## Cu2AgSb (space group P4/mmm, no. 123)
hybrid DFT (HSE06) results
lowest optical phonon at the zone centre (negative if imaginary): 66.94 cm⁻¹

## AuPd5Sn6 (space group P-3m1, no. 164)
PET-OMat-S (machine-learned potential) results
lowest optical phonon at the zone centre (negative if imaginary): 40.07 cm⁻¹

## Sc4GeSe3 (space group Cmmm, no. 65)
DFT-PBEsol results
lowest optical phonon at the zone centre (negative if imaginary): 92.07 cm⁻¹

## TaW2Co (space group Fm-3m)
PET-OMat-S (machine-learned potential) results
remark: not the ground state
lowest optical phonon at the zone centre (negative if imaginary): 123.1 cm⁻¹

## C6H4N2Se (space group P21/c, no. 14)
r2SCAN+D3(BJ) results
lowest optical phonon at the zone centre (negative if imaginary): 31.58 cm⁻¹

## Ta4CoFe3 (space group P4/mmm, no. 123)
PET-OMat-S (machine-learned potential) results
lowest optical phonon at the zone centre (negative if imaginary): 92.89 cm⁻¹

## ZnHfO3 (space group R3c, no. 161)
PET-OMat-S (machine-learned potential) results
lowest optical phonon at the zone centre (negative if imaginary): 55.83 cm⁻¹

## Mg2Al2S3Te2 (space group P-3m1, no. 164)
BEEF-vdW results
lowest optical phonon at the zone centre (negative if imaginary): 27.89 cm⁻¹